DFT results

[r²SCAN] tetragonal tungsten bronze K3W5O15 (remark: the magnetic order is undecided): magnetic moment = 0.02 μB per atom
[GGA-PBE] ErPdSn in P-62m, no. 189 (remark: 4f moments left out): magnetic moment = 0.00 μB per atom